First-principles data

formula, space group, system, functional, result, lab value
(101̄4) trigonal GeSb₄S₇ surface, #164, -, r2SCAN+rVV10, specific surface energy 0.29 J/m^2, -
monoclinic Ac(CN₂)Cl, #11, Cl vacancy defect (Vac_Cl), "the study of a defect (r2SCAN+rVV10, against HSE06's band edges)", defect formation energy at mid-gap under the most favorable growth conditions 0.37 eV, -
AgIn7Si4F24, P-43m, -, PBE0, atomic volume 17.2 Å3/atom, -
zincblende ZnTe, -, -, HSE06, calculated minimum vertical gap between the valence and conduction bands 2.23 eV, band gap 2.25 eV (zinc blende)
La7LuInAl7O24, P1, -, r2SCAN, ρ 6.79 g/cm3; energy relative to competing phases 52 meV/atom; cohesive energy Ec 6.66 eV atom⁻¹, -
monoclinic Cu₁₆HgZn₇Si₈S₃₂, #8, -, r2SCANh, atomic volume 18.1 Å3/atom, -
Fe4Co, I4/mmm, (105) surface, r2SCAN, electron work function 4.91 eV, -
(010) orthorhombic ZrTe₅ surface, #63, -, r2SCAN+rVV10, specific surface energy 0.14 J/m^2, -
tetragonal BaLa₅Te₈, #82, -, PBEsol, ΔEf -1.65 eV atom⁻¹, -
tetragonal CsNa₃Li₁₂Ge₄O₁₆, #87, -, r2SCAN, shear modulus G 37 GPa; Young's modulus 95 GPa, -
orthorhombic SrAu₂As₄, #70, -, HSE06, calculated band gap 0.12 eV, -
trigonal CdSb₂O₆, #162, -, HSE06, atomic volume 12.9 Å3/atom, -